KLaO<sub>2</sub> (R-3m, no. 166), partner: Al(001) | r2SCAN with HSE06's edges | Schottky barrier for electrons against Al(001) by r2SCAN with HSE06's edges 1.42 eV | Schottky barrier for holes against Al(001) by r2SCAN with HSE06's edges 3.81 eV
La<sub>2</sub>Th<sub>2</sub>O<sub>7</sub> (R-3m, no. 166), partner: Al(001), face: (0 0 1) | r2SCAN with HSE06's edges | Schottky barrier for electrons against Al(001) by r2SCAN with HSE06's edges 1.74 eV | Schottky barrier for holes against Al(001) by r2SCAN with HSE06's edges 3.85 eV